Computed values

amorphous InGaZnO_x (In/Ga/Zn molar ratio 3/2/1), O atom (bonded to 1 Ga and 2 Zn; 3.36 Å from the defect) at an O vacancy (charge 0; the missing O was bonded to 1 In and 2 Ga; nearest metals In at 1.7 Å, Ga at 1.8 Å, Ga at 2.6 Å, Ga at 3.1 Å and In at 3.8 Å)
functional: r²SCAN
remark: not checked against measurements; a learned potential made the glass; with the core hole its sign may differ
initial-state ΔBE(O 1s) vs. the O mean in the defect-free film: -0.42 eV
change in the atom's initial-state O 1s binding energy on introducing the defect: -0.25 eV

4H-silicon carbide (P6<sub>3</sub>mc), (Si<sub>C</sub>–H<sub>i</sub>) defect complex, quasi-cubic (k) C site, total magnetic moment 0 μB for q = +1 and 1 μB for q = 0, metastable configuration for q = 0
functional: r²SCAN
remark: one charge is never the lowest (negative U); from an extrapolated curve; such barriers missed their lab check, and real ones can be far lower
height of the crossing point above the initial-state minimum in the configuration coordinate diagram, electron capture at q = +1: 0.06 eV

P adatoms on Al/Cu-terminated η2-CuAl(001), axes b < c < a, in-plane cell area 1.23 nm²
functional: optB88-vdW//rev-vdW-DF2
remark: not checked against measurements
E<sub>form</sub> per adsorbate (mean, 0.8 nm⁻², reference states PH<sub>3</sub>(g), H<sub>2</sub>(g)): -1.37 eV
E<sub>form</sub> per adsorbate (mean, 2.4 nm⁻², reference states PH<sub>3</sub>(g), H<sub>2</sub>(g)): -1.25 eV
E<sub>form</sub> per adsorbate (mean, 4.1 nm⁻², reference states PH<sub>3</sub>(g), H<sub>2</sub>(g)): -1.15 eV
E<sub>form</sub> per adsorbate (mean, 4.9 nm⁻², reference states PH<sub>3</sub>(g), H<sub>2</sub>(g)): -1.13 eV

reaction SiH<sub>3</sub>Cl* → SiH<sub>2</sub>Cl* + H* on Ru/Si-terminated CsCl-type RuSi(110) with 6.2 CO per nm² preadsorbed, in-plane cell area 0.97 nm²
functional: optB88-vdW//rev-vdW-DF2
remark: the same calculation in rev-vdW-DF2 missed its lab check on clean surfaces' barriers
E<sub>a</sub>,rev (from separately adsorbed products): 0.95 eV
transition-state energy referenced to the vapour-phase reactant: -0.26 eV
TS energy shift, covered minus clean surface, gas-referenced: 0.91 eV